Calculated properties

| Formula | Symmetry | Case | Theory | Result | experiment |
|---|---|---|---|---|---|
| AuGaSeTe | P4/mmm, no. 123 | - | GGA-PBE | density of states within about 0.2 eV of the Fermi energy 0.392 states/eV per atom; ⟨vF⟩ 9.995 10⁵ m/s | - |
| Hg2AsI | R3m, no. 160 | ε_biax = +1.6% in the (0001) plane | GGA-PBE | density of states within about 0.2 eV of the Fermi energy 0.079 states/eV per atom; strain energy per atom 3.961 meV/atom; average in-plane stress (σxx + σyy)/2 (tensile > 0) 1.035 GPa | - |
| PtCoNiSi6 | I4mm | - | LDA | density of states within about 0.2 eV of the Fermi energy 0.182 states/eV per atom | - |
| Ta4GeC3 | P-43m, no. 215 | [001] axis strained uniaxially by +1% | PBE+SOC | density of states within about 0.2 eV of the Fermi energy 0.382 states/eV per atom | - |
| Pb2HfTaO6 | P4/mmm, no. 123 | - | r²SCAN | density of states within about 0.2 eV of the Fermi energy 0.325 states/eV per atom | - |
| YNi2B2C | I4/mmm, no. 139 | ε_biax = +3% in the (110) plane | GGA-PBE | density of states within about 0.2 eV of the Fermi energy 0.514 states/eV per atom; strain energy per atom 20.85 meV/atom; average in-plane stress (σxx + σyy)/2 (tensile > 0) 10.37 GPa | - |
| MnTe | P63/mmc | - | WC | density of states within about 0.2 eV of the Fermi energy 1.138 states/eV per atom; ⟨vF⟩ 2.409 10⁵ m/s; spin polarisation of the electronic states near the Fermi level -38.22 %; maximum atom-resolved spin moment 1.903 Bohr magnetons | MnTe (NiAs type, P63/mmc): ordered moment = 5 μB (for Mn) |
| Co3Pd | C2/m, no. 12 | ε_biax = +0.75% in the (001) plane | optB88-vdW | density of states within about 0.2 eV of the Fermi energy 1.001 states/eV per atom; spin polarisation of the electronic states near the Fermi level -73.51 %; maximum atom-resolved spin moment 1.706 Bohr magnetons | - |